DFT results

(11-20) Sc2BaS3 surface [P-3m1], 7.6 Å thick / optB88-vdW / surface energy σ: 0.92 J/m2
Ga3Al4As2Sb5 [P1], neutral Al vacancy (site 2 of 4), 28-atom cell / DFT-r2SCAN / average outward displacement of the defect's nearest neighbors: -0.293 Å / maximum atomic displacement in the host lattice: 0.366 Å
Te6As3P5 [Pm] / HSE06+D3(BJ) (remark: doubtful: it includes the strain energy of another functional's geometry) / formation energy referenced to the R-3m phases of Te3As4 and Te3P4: -3.506 meV/atom
TaSiGe [P3112] / SCAN / average volume per atom: 15.0 A^3/atom